Calculated properties

compound; symmetry; system; method; remark; ionization energy [eV]
NiAs-type MgTe; P6₃/mmc; (101̄0) face, film 7.3 angstroms in thickness; LDA; -; 5.80
Te8S; C2; (100) surface, 11.0 Å film; HSE06@PBE; doubtful: the k-points may have missed a band edge, or a crossing of bands; 5.01
monoclinic Ga₂O₃; -; (100) face, film 17.9 angstroms in thickness; LDA; -; 7.38
rock-salt FNa; Fm3̄m; (001) face, film 7.0 angstroms in thickness; HSE06@PBE; -; 8.60
ordered Hf₀.₅Ti₀.₅O₂; P2₁/m; (010) face, film 3.8 angstroms in thickness; PBEsol; -; 7.61
ordered Si₀.₅Ge₀.₅; Pmma; (001) face, 11.0 Å layer with hydrogen surface passivation; MS2; -; 5.03
Bi₂Sb₂SeTe₅; -; neutral Vac_Te center (next to 2 Bi and 1 Sb) in a sheet, calculated in a cell of 20 atoms; PBEsol; doubtful; 4.76
BiSSbTe₂; R3m; ultrathin sheet, layer count 1; PBE+D3(BJ); doubtful; 4.89